Computed values

| Crystal | Symmetry | Theory | Result |
|---|---|---|---|
| TaOF3 | I4/m | hybrid DFT (HSE06) | calculated smallest direct band-gap energy Eg,dir 5.84 eV |
| Ti8O | P-3m1 | DFT-PBE | volume per atom 15.8 Å3/atom |
| TlNbO3 | C2/m | hybrid DFT (HSE06) | calculated band-gap energy 3.55 eV |
| Li3LuF6 | Cmc21 | DFT (r2SCAN) | net magnetic moment μ 0.00 μB/atom |